* Cu2Ge2Nd (No. 139): PBEsol phonon-limited resistivity along the most conductive direction at room temperature 11.11 micro-ohm cm, resistivity anisotropy ρ_max/ρ_min 1.12, Ziman resistivity ρe-ph at T = 77 K 2.12 micro-ohm cm, temperature coefficient of the phonon-limited resistivity at room temperature 0.36 % per K, Drude scattering time τ at room temperature 15.3 fs, PBEsol plasma energy 5.18 eV
* Heusler Co2SiV: PBEsol phonon-limited resistivity along the most conductive direction at room temperature 64.56 micro-ohm cm, average current spin polarisation with electron–phonon scattering alone 69 %, magnitude of the mean phonon-limited current spin polarization 69 %, maximum spin polarization of the phonon-limited current over all directions 69 %
* ε-titanium monoxide: PBEsol phonon-limited resistivity along the most conductive direction at room temperature 23.67 micro-ohm cm, resistivity anisotropy ρ_max/ρ_min 1.00, Ziman resistivity ρe-ph at T = 77 K 1.47 micro-ohm cm, temperature coefficient of the phonon-limited resistivity at room temperature 0.46 % per K, Drude scattering time τ at room temperature 48.8 fs, PBEsol plasma energy 2.06 eV
* Cl2Si3Th4 (No. 164): PBEsol phonon-limited resistivity along the most conductive direction at room temperature 46.13 micro-ohm cm, resistivity anisotropy ρ_max/ρ_min 96.71, resistivity of a square wire of width 8 nm at room temperature 62.6 micro-ohm cm